Simulation summary

Crystal	Symmetry	Case	Functional	Remark	Result
aqueous equilibrium [Cu(NO3)2(H2O)2]⁻ + NO3⁻ ⇌ [Cu(NO3)3]²⁻ + 2 H2O	-	ligand, in any protonation state: nitrate	ωB97M-V/SMD//B3LYP-D4 with no outer waters	this method missed its lab check; the method's mean absolute error on like measurements is 9.3 log units	log10 of the stability constant at 25 °C 0.5; standard reaction free energy ΔG° at 25 °C -3.0 kJ/mol
uncovered (110) surface of TiO2 with the rutile structure	-	ordered monolayer of the sulfonic acid C10H5F17O3S (R-SO3H → RSO3* + H*, R = 1H,1H,2H,2H-perfluorodecyl, H* on a surface anion), 2.61 molecules per nm², 1 per cell	BEEF-vdW on rev-vdW-DF2 geometries	this kind of calculation missed its lab check; sensitive to the slab's thickness; such changes were mostly too negative	surface-dipole contribution to the work function change on coating (vacuum-level step, no band bending) -0.03 eV
non-crystalline Al2O3 carrying 7.2 fluorine atoms per nm² of surface	-	surface Al atom (bonded to F and 3 O; 1.5 Å below the adsorbate-free surface's top heavy atom) beside reacted SiHCl3 (split into Cl2HSi (on O) and Cl (on Al)), coverage 0.90 per nm²	PBEsol ΔSCF on r2SCAN+rVV10 geometries	its lab check passed, but had no case like this; one small patch, and a learned potential made the glass; the surface is metastable, as it has a lower form; other products may be lower	ΔEB(Al 2p3/2) relative to the substrate line -0.15 eV
the gas-phase protolysis PtF6 + H2O2 → Pt(OOH)F5 + HF	-	-	r2SCAN-D4//ωB97X-D3(BJ)	the same calculation in ωB97M-V missed its lab check on transition metals' reaction enthalpies; a species has a lower, rearranged form; strong spin-orbit coupling is left out	enthalpy of reaction at 298 K -139.2 kJ/mol
cubic yttrium sesquioxide	#206	complex formed by Ge replacing Y and an O monovacancy (Ge_{Y}–V_{O}), in its lowest form at each charge	HSE06 hybrid DFT	its two charges lie on unlike sites or axes; not checked against measurements	transition level ε(+1/+3) measured from the VBM 2.73 eV
(100)-oriented orthorhombic Hf0.5Zr0.5O2 on amorphous SiO2	-	Hf atom (bonded to 2 F at 1.93 to 2.08 Å and 5 O at 2.06 to 2.40 Å; bonded to the added F; 1.1 Å into the orthorhombic Hf0.5Zr0.5O2 from the interface) at an O vacancy with added 2 F (charge +1; spin moment 1 μB; at the interface) in a stack	HSE06 ΔSCF	atoms' shifts narrowly missed their lab check; one small model of the interface; the alloy is an ordered stand-in; the mean of any spin-split line; the frozen core made Hf's shifts 21% too large in test molecules	EB(Hf 4f, with defect) − EB(Hf 4f, same atom without defect) 0.38 eV
amorphous Ga-Zn mixed oxide with a molar Ga-to-Zn ratio of 2:1	-	Ga atom (neighbours O at 1.82, 1.84, 1.88 and 1.89 Å; nearest metal Ga at 2.94 Å; 4.28 Å from the defect) at an O vacancy holding one H (charge 0; as H on metal; the missing O was bonded to 2 Ga and 1 Zn; nearest metals Ga at 1.8 Å, Ga at 2.0 Å, Zn at 2.4 Å, Ga at 3.6 Å and Ga at 3.6 Å)	LAK on r2SCAN geometries	a learned potential made the glass; it may ionize in a larger cell; this form is never the stable one in HSE06	local s spin magnetization inside the PAW sphere 0.005 electrons; p-projected spin density integrated over the atomic PAW sphere 0.004 electrons; d-orbital spin population in the atom's PAW sphere 0.001 electrons
monoclinic ZrO2	P21/c	Cl on O's site next to a vacancy of O, charge +2, spin 1/2, on the O site with 3 Zr at a mean 2.09 Å and the O site with 3 Zr at a mean 2.09 Å, about C1 symmetry, nucleus: Zr with 6 O at 2.05 to 2.27 Å, with the most spin	r2SCAN on HSE06 geometries	not checked against measurements	quadrupolar coupling constant of ⁹¹Zr -42.2 MHz
unsupported 6-cation-layer Hf0.5Zr0.5O2 (101) slab cleaved from the tetragonal P42/nmc phase	-	indexed on a 3.6 × 3.6 × 5.2 Å cell, Hf and Zr in alternate planes, bare, doped with 1 Mg for Hf and 1 O vacancy per 45 Å² cell, dopants in the outermost cation layer	one-shot HSE06 on r2SCAN+rVV10 orbitals and geometries	not checked against measurements; the doped film is only metastable	Mg substitution energy, rocksalt MgO consumed and monoclinic HfO2 produced -0.111 eV per Mg
an α-In2Se3-type monolayer of Al2SeTe2 (Se-Al-Te-Al-Te from the bottom)	-	the polar form is the one with its fourfold metal below, in a form with sixfold metals and the middle anion centred (AbCaB), on the polar form's lattice	r2SCAN+rVV10	not checked against measurements	energy relative to the polar form 241.39 meV per 5-atom cell
Ti (titanium)	#194	freestanding nanowire (growth direction [2-1-10], diameter 1.03 nm), 14 atoms per repeat, 300 K, current along the wire	PBEsol on rescaled r2SCAN geometries	not checked against measurements; a lower magnetic state may have been missed	ballistic conductance 8.68 G₀; ballistic conductance per unit cross-sectional area 0.834 ×10¹⁵ S/m²; area-normalized ballistic conductance relative to bulk 1.28; σ/σ_bulk (same constant τ) 0.853; ratio of majority-spin to total ballistic conductance 57 %
MgCp2 adsorbed on a free monolayer of WS2	-	coverage 0.72 per nm², intact	HSE06-D3//r2SCAN+rVV10	not checked against measurements	electronic adsorption energy ΔE_ads, exothermic negative -0.69 eV
short-circuited W(110)/Hf0.5Zr0.5O2(001)/W(110) capacitor with a polar Pca2_1 film	-	8 cation planes thick, ordered alloy, bcc W strained to fit the film, abrupt single-domain model, polarization counted from cubic fluorite, with Mo in place of the metal of the electrode's first plane at its top interface, polarized away from the top interface, planes counted from the interface that the polarization points away from	r2SCAN+rVV10	not checked against measurements	avg. cation Bader charge, cation plane no. 7 2.66 e; avg. cation Bader charge, cation plane no. 8 2.29 e
cristobalite-like GeSe2	I-42d	Re on Ge's site	HSE06 hybrid DFT	spin-orbit coupling matters here, and is left out; less sure for a partly filled d or f shell; a charge may not be stable; the host's gap may be too narrow	transition level ε(-3/-2) measured from the VBM 2.42 eV; transition level ε(-3/-2) measured down from the CBM 0.02 eV
Al(CH3)2ClI/D0_23-ZrAl3(110) (Al-terminated)	-	-	rev-vdW-DF2	this method missed its lab check	formation energy with Al(s), CH4(g), HCl(g), HI(g) and H2(g) as reference species -2.71 eV
amorphous In-Ga mixed oxide with a molar In-to-Ga ratio of 1:2	-	O atom (bonded to 3 Ga; 3.36 Å from the defect) at interstitial H (charge -1; as H on metal; nearest metals Ga at 1.7 Å, Ga at 1.9 Å, In at 3.3 Å, Ga at 3.4 Å and Ga at 3.4 Å)	r2SCAN meta-GGA	not checked against measurements; a learned potential made the glass; usually not the lowest form at this charge; without the cell's charged background, about 0.2 eV higher per unit of positive charge; with the core hole its sign may differ	initial-state ΔBE(O 1s) vs. the O mean in the defect-free film 0.82 eV; O 1s binding energy shift without final-state effects, relative to the same atom in the absence of the defect -0.01 eV
amorphous phase of In-Ga-Zn-O with 1:3:6 cation stoichiometry	-	Zn atom (bonded to 4 O; 3.50 Å from the defect) at interstitial H (charge -1; as a hydroxyl; nearest metals Zn at 2.4 Å, Ga at 2.4 Å, Zn at 2.5 Å, Zn at 2.6 Å and Ga at 2.6 Å)	r2SCAN meta-GGA	not checked against measurements; a learned potential made the glass; metals trap two of the electrons, and in HSE06 such forms are almost never as stable as charge +1; includes a lasting rearrangement of the glass; without the cell's charged background, about 0.2 eV higher per unit of positive charge; with the core hole its sign may differ	initial-state ΔBE(Zn 1s) vs. the Zn mean in the defect-free film 0.08 eV; Zn 1s binding energy shift without final-state effects, relative to the same atom in the absence of the defect -0.17 eV
a single W adatom on one layer of pseudomorphic Cu on Ir(111)	-	-	r2SCAN+rVV10	not checked against measurements; the adatom is metastable, as it's lower once it enters or rearranges the surface; it may sink or react before it hops; it's partly embedded in the top layer; the added element's arrangement is assumed	activation energy for adatom hopping along the easiest direction 1.784 eV; exchange-mechanism migration barrier of the adatom at the surface 0.192 eV
HfSiO4 (hafnium(IV) silicate)	#141	complex formed by P replacing Si and a Hf monovacancy (P_{Si}–V_{Hf}), charge 0, spin 1/2, about C1 symmetry, nucleus: P with 4 O at 1.50 to 1.56 Å, part of the defect, 4.4 Å from the atom with the most spin	DD-PBE0 on HSE06 geometries	this charge is never the stable one	net unpaired spin inside the atomic Voronoi polyhedron 0.000 electrons
rhombohedral barium metatitanate	-	Pd replacing Ti (Pd_{Ti}), in the growth that favours it most, with chemical potentials relative to the elements of -0.08 eV for Pd and -8.65 eV for Ti	r2SCAN with HSE06 band edges	a lower state may be missing; not checked against measurements	energy of formation for net charge -3 with the electron chemical potential at the VBM 8.20 eV
interstitial hydrogen in amorphous indium zinc oxide (In:Zn = 2:1)	-	168-atom sample no. 1	r2SCAN + transition-state theory	a learned potential made the glass; not checked against measurements	proton diffusivity relative to that of the deuteron at 100 °C 3.1; proton diffusivity relative to that of the deuteron at 200 °C 2.2; proton diffusivity relative to that of the deuteron at 300 °C 1.8; proton diffusivity relative to that of the deuteron at 400 °C 1.6
Sn_Mg-doped MgZnO2 (Pmc21) at 12.5% site fraction, 2.6×10²¹ Sn/cm³	-	ordered alloy, periodic array of neutral dopants, at the undoped r2SCAN lattice, no spin-orbit coupling	HSE06 on r2SCAN geometries	not checked against measurements; the host is distorted throughout the cell	calculated mean Sn s-like gap-state energy above the VB edge 1.94 eV; calculated lowest energy of the Sn-derived s level in the gap, relative to the valence band maximum 1.80 eV; calculated upper limit of the Sn s impurity level in the bandgap, referenced to the VBM 2.03 eV; occupation fraction of the Sn s-derived gap state 100 %; percentage of the Sn s defect level within the gap projected onto Sn 35 %
reactant complex of the gas-phase ligand exchange Co(tmeda)Cl2 + AlH(CH3)2 → CoH(tmeda)Cl + Al(CH3)2Cl	-	quartet; tmeda: tetramethylethylenediamine	ωB97X-D3(BJ)	-	r(Al–Cl) for the bond made in the reaction 2.37 Å; aluminum-chlorine bond order from Mayer analysis for the bond that the reaction forms 0.52
amorphous In-Zn mixed oxide with a molar In-to-Zn ratio of 1:5	-	Zn atom (bonded to 4 O; 3.51 Å from the defect) at an O vacancy (charge 0; the missing O was bonded to 1 In and 3 Zn; nearest metals Zn at 1.5 Å, Zn at 2.0 Å, Zn at 2.4 Å, In at 2.5 Å and Zn at 3.1 Å)	r2SCAN meta-GGA	such values missed their lab check; a learned potential made the glass	⁶⁷Zn C_Q -9.2 MHz; η (EFG) 0.63